Simulation summary

| compound | symmetry | case | theory | remark | result |
|---|---|---|---|---|---|
| N solute at an asymmetric (10 -6 -4 1)/(8 -6 -2 -9) boundary (θ = 70°) in HCP Ru | - | lowest arrangement found, 7.94 solute atoms per nm² | RPBE | not checked against measurements; the solute changed the boundary's structure; a lower structure may exist | average segregation energy per solute atom, referenced to the solute's most stable site in bulk Ru (negative = bound) -1.69 eV |
| bare Si(100), with buckled dimers (p(2×2)) | - | N atom (bonded to 3 H, and to Si of the surface) of intact adsorbed NH3, coverage 0.85 per nm² | PBEsol ΔSCF on r2SCAN+rVV10 geometries | - | N 1s binding energy (referenced to the vacuum level of the adsorbate-free surface, calibrated to one measured line) 406.69 eV |
| near-interfacial V_O in an amorphous HfO2/SiO2 bilayer, both layers amorphous | - | 0.8 Å into the amorphous SiO2 from interface 1, total charge 0, reaction: the O vacancy + H2 → 2 H on its cations | RPBE | one path at one site in one model; the bonds that change differ from those named; may include a change elsewhere in the stack; not checked against measurements | energy of the initial state with respect to the neutral site plus free H2 0.31 eV; energy of the transition state with respect to the neutral site plus free H2 3.04 eV; energy of the final state with respect to the neutral site plus free H2 1.02 eV |
| reaction Ir(EtCp)* + H* → Ir* + EtCpH* on Ir(111) | - | EtCpH: 1-ethylcyclopentadiene | harmonic transition-state theory on optB88-vdW//rev-vdW-DF2 | the same calculation in rev-vdW-DF2 missed its lab check on barriers; the path may rise further; only an estimate, as no saddle converged | log10 of the forward reaction rate per site in s⁻¹ at unit coverages and 200 °C -9.5; log10 of the forward reaction rate per site in s⁻¹ at unit coverages and 300 °C -6.1; log10 of the forward reaction rate per site in s⁻¹ at unit coverages and 400 °C -3.7; log₁₀(k_−1/s⁻¹), reverse step, per site with θ = 1 for each reacting adsorbate, T = 300 °C 5.9 |
| gaseous SiEtCl3⁻ | - | doublet, anion of: trichloro(ethyl)silane | ωB97X-D3(BJ) | - | lowest Hirshfeld spin population on a single Cl atom 0.05; maximum Hirshfeld atomic spin population for Cl 0.17 |
| substitutional C on one Al site 4.7 Å below the Al-terminated θ-CuAl2(001) surface | - | C relaxes off the site | r2SCAN+rVV10 on rescaled rev-vdW-DF2 geometries | the same calculation in rev-vdW-DF2 missed its lab check on pure metals | C-on-Al formation energy E_form (chemical potentials: gas-phase CH4 − 2 H2 for C, elemental solid for Al) 3.76 eV |
| pair of neutral In and Bi atoms in vacuum | - | lowest electronic state found, spin-unrestricted | scalar-relativistic r2SCAN | - | Nα − Nβ at R = 0.4 Å 2; Nα − Nβ at R = 0.6 Å 4; Nα − Nβ at R = 0.7 Å 2; Nα − Nβ at R = 0.8 Å 2; Nα − Nβ at R = 0.9 Å 2; Nα − Nβ at R = 1 Å 0.00 |
| bare Mo(110) | - | reaction Hhfac → C5HF6O2* + H* (by C-H scission; Hhfac = hexafluoroacetylacetone (enol)), 1.12 nm² cell, gas at 10 Pa | transition-state theory on r2SCAN+rVV10 | this method missed its lab check on sticking probabilities | Arrhenius activation energy of the reaction from the adsorbed state at 250 °C 0.58 eV; lg(A/s⁻¹) for the forward reaction of the adsorbed reactant, T = 250 °C 13.5; log10 of the forward rate constant from the adsorbed state (s⁻¹) at 250 °C 7.9; log10 of the reverse rate constant in s⁻¹ at 250 °C 3.9; log10 of the reaction probability per impingement at T = 250 °C 0.0 |
| clean surface of InGaZnO4 in the amorphous phase | - | surface O atom (bonded to Zn, and to Ta of the adsorbate; 0.3 Å below the adsorbate-free surface's top heavy atom) beside reacted Ta(NMe2)5 (split into C8H24N4Ta (on Ga and O) and C2H6N (on Ga)), coverage 0.86 per nm² | r2SCAN on r2SCAN+rVV10 geometries | one small patch, and a learned potential made the glass; other products may be lower | Bader charge on O in the ground state -1.21 e; Bader charge of O with the core hole (hole charge included) -0.77 e |
| α-cristobalite SiO2(101) slab bearing 4.9 NH2 per square nanometer of surface | - | band of the rock of CH3 bonded to C (mixed with the C-C stretch of CH3 bonded to C; the 3rd highest in wavenumber of 4 such; 2 modes per cell) at the reacting site after the step N-H* + Hf(NEtMe)4 → N-Hf(NEtMe)3* + HNEtMe, 1.6 nm² cell | r2SCAN+rVV10 | one of several forms of this termination; the product may have lower forms | participation of the named motion in the band 23 % |
| Nb6Sn6Y | P6/mmm, no. 191 | r2SCAN structure | PBEsol + Boltzmann transport with a constant mean free path | not checked against measurements | [ρ(B) − ρ(0)]/ρ(0) (orbital, B ⊥ J, mean of three axes, Bλ = 100 T nm) 4.0 %; [ρ(B) − ρ(0)]/ρ(0) (orbital, B ⊥ J, mean of three axes, Bλ = 1000 T nm) 68 %; longitudinal orbital magnetoresistance Δρ/ρ at Bℓ = 100 T nm, averaged over three axes 1.6 %; longitudinal orbital magnetoresistance Δρ/ρ at Bℓ = 1000 T nm, averaged over three axes 11 % |
| zinc-blende AlAs | F-43m | Co on Al's site, net spin 2 μB at charge 0 and 3 μB at charge -1 | HISS | such values missed their lab check | vertical photoluminescence energy for electron capture at charge 0 1.89 eV; Franck-Condon photoionization energy for hole release from charge 0 0.49 eV |